Computed values

compound & symmetry & theory & lowest optical phonon at the zone centre (negative if imaginary) [cm⁻¹] \\
\hline
KAu2P & I-42d & GGA-PBEsol & 27.45 \\
Ni3Pt4Cu & P4/mmm & MACE-MPA-0 (machine-learned potential) & 51.46 \\